DFT results

compound  space group  case  method  result  measured
c-HfO2  -  -  DFT-LDA  length of lattice vector a 4.985 angstrom; calculated density 11.29 g/cm3; average nearest-neighbour interatomic distance 2.159 angstrom; minimum Hf–neighbor distance d_min 2.159 angstrom  a = 5.115 Å (fluorite), density = 10.43 g/cm³ (cubic)
LaBi2FeO6  No. 146  under 20 GPa pressure  r2SCAN meta-GGA  length of lattice vector a 5.808 angstrom; lattice parameter c 13.10 angstrom; calculated density 9.224 g/cm3; average nearest-neighbour interatomic distance 2.070 angstrom; shortest Fe–neighbor distance in the first coordination shell 1.950 angstrom; first-shell Fe bond distance (max.) 2.059 angstrom  -
Mg9Gd2Os4Zn8  No. 121  -  PBE+U  length of lattice vector a 9.577 angstrom; lattice parameter c 10.06 angstrom  -
In2GaAlP4  No. 115  ε_biax = +1% in the (001) plane  r2SCAN meta-GGA  length of lattice vector a 4.047 angstrom; lattice parameter c 11.29 angstrom; calculated density 4.044 g/cm3; average nearest-neighbour interatomic distance 2.433 angstrom; shortest P–neighbor distance in the first coordination shell 2.394 angstrom; first-shell P bond distance (max.) 2.542 angstrom  -